Calculated properties

[scalar-relativistic LDA] isolated P⁰–Ru⁰ atom pair, ΔE = E_pair − ΣE_atom, lowest electronic state identified (remark: not checked against measurements): pair interaction energy at an interatomic distance of 1.8 Å = -4.581 eV, pair interaction energy at an interatomic distance of 2 Å = -5.151 eV
[r²SCAN-D4//ωB97X-D3(BJ)] gas-phase dissociative ionization e⁻ + AlMe(OH2) → AlMe⁺ + H2O + 2 e⁻ (remark: not checked against measurements): thermochemical threshold at 0 K = 7.90 eV
[HSE06-D3(BJ)//r²SCAN+rVV10] wz-CoO(0001) with 5.7 bridging OH nm⁻², as a model of the native oxide on cobalt, reaction [C5H7O2]* + Hf(NMe2)4 → NMe2* + [C5H7O2]Hf(NMe2)3* (Hf(NMe2)4 = tetrakis(dimethylamido)hafnium) at a full inhibitor layer of acetylacetone (enol) (bound by Hacac + OH* → C5H7O2* + H2O; 2.8 per nm²), surface cell area 1.40 nm² (remark: not checked against measurements; a higher saddle may lie on the way; an unconfirmed saddle; other bonds change too): apparent activation energy relative to the separated reactants = 2.68 eV, activation energy from the adsorbed state = 3.39 eV
[r²SCAN+rVV10//rev-vdW-DF2] CO adsorbed on the Ru(0001) surface with 9.8 preadsorbed CO per nm², supercell area of 1.02 nm² (remark: the same calculation in rev-vdW-DF2 missed its lab check on clean surfaces): adsorbate binding energy (negative = attractive) = -1.84 eV, adsorption energy relative to that on the clean surface (positive = destabilized) = 0.38 eV
[LC-ωPBE-D3(BJ)/SMD//B3LYP-D4 with no outer waters and a literature proton hydration energy] aqueous equilibrium [GeCl3(OH)2]⁻ + Cl⁻ + H⁺ ⇌ [GeCl4(OH)(H2O)]⁻ (remark: not checked against measurements, and ωB97M-V/SMD's mean absolute error on binding constants is 8.1 log units): decimal logarithm of the equilibrium constant K at 25 °C = -1.0
[RPBE//rev-vdW-DF2] MoOBr3(a) → MoOBr2(a) + Br(a) on the Si-terminated (110) face of Mo3Si (remark: no saddle, as the path falls straight to the products; the top lies below the separated reactants or products): barrier along the proposed path, relative to the adsorbed reactant = -0.19 eV
[HISS] O-vacancy complex with 2 N in place of 2 neighboring O, near the interface between amorphous Al2O3 and the amorphous InGaZnO4 beneath it, distance from interface 1 into the amorphous Al2O3: 1.2 Å (remark: one site in one model; shallow levels aren't counted; the defect moves or rebonds away from this site; includes a wider rearrangement of the stack): equilibrium charge state for E_F = E_VBM of a-InGaZnO4 = 4 e, thermodynamically stable charge state for E_F at the a-InGaZnO4 CBM = 0.00 e
[rev-vdW-DF2] gaseous C8H18Cl4Si2 (SMILES CC(C)(C)[Si](Cl)(Cl)[Si](Cl)(Cl)C(C)(C)C), from the crystal with space group P-1, 1 formula unit per primitive cell: total dipole moment μ_tot = 0.00 D, average Si–Cl bond length = 2.081 Å, average Si–C bond length = 1.903 Å, mean Si-Si bond length = 2.369 Å